First-principles data

| crystal | symmetry | method | electronic density of states at the Fermi level N(E_F) [per eV per atom] |
|---|---|---|---|
| Eu1 Ni5 P3 | Cmcm, #63 | r²SCAN | 0.54 |
| Mn2 Pd1 Te4 | C2/m, #12 | r²SCAN | 0.42 |
| Al1 Mn3 Ti2 | P4/mmm, #123 | r²SCAN | 0.76 |
| Ge1 Rh6 Ti1 | P4/mmm, #123 | r²SCAN | 0.55 |
| Ca4 In3 Sn1 | P4/mmm, #123 | r²SCAN | 0.43 |
| Bi1 C2 In1 Zr4 | P-6m2, #187 | r²SCAN | 0.27 |
| SrV2SbO8 | C2/m | r²SCAN+U | 0.22 |
| Ag2 Ga8 Pt1 | C2/m, #12 | r²SCAN | 0.28 |
| In2 Mn1 Pd3 | P4/mmm, #123 | r²SCAN | 0.37 |
| Ni8 Sb1 | I4/mmm, #139 | r²SCAN | 1.07 |
| In5 La3 | Cmcm, #63 | r²SCAN | 0.63 |
| As2 C1 Y6 | P21/c, #14 | r²SCAN | 0.41 |
| Al10 La2 Ni1 | I4/mmm, #139 | r²SCAN | 0.26 |
| C3 N4 O1 Zr8 | R-3m, #166 | r²SCAN | 0.27 |
| Zr3Rh2Si3 | Cmcm | r²SCAN | 0.65 |
| Ba2 Si7 Sr3 | P-62m, #189 | r²SCAN | 0.23 |